PtLaGe3 (I4mm), uniaxial strain ∥ [001]: +1.5%
functional: MACE-MPA-0 (machine-learned potential)
total energy per atom referenced to zero strain: 1.240 meV/atom
uniaxial stress (+ tensile, − compressive): 1.292 GPa

AlCo2Mn (Fm-3m), biaxially strained by -0.8% in the (001) plane
functional: HSE12s
remark: doubtful
total energy per atom referenced to zero strain: 0.978 meV/atom
mean in-plane stress (negative in compression): -1.110 GPa

ordered Sn0.5Ge0.5 (Imm2), sheared by +2.25% between the [010] and [100] axes
functional: GFN1-xTB (tight binding)
total energy per atom referenced to zero strain: 0.921 meV/atom
shear stress τ: 0.463 GPa

ordered Cd0.5Zn0.5Te (R3m), sheared by +6.75% between the [1-100] and [0001] axes
functional: bond-order (force field)
total energy per atom referenced to zero strain: 8.806 meV/atom
shear stress τ: 1.328 GPa